Calculated properties

With r2SCAN+rVV10, we obtain for isolated Re atom on free-standing monolayer h-BN with a 55-77 Stone-Wales defect (at the saddle point for penetration through the sheet) a structural deformation energy of the sheet of 9.64 eV.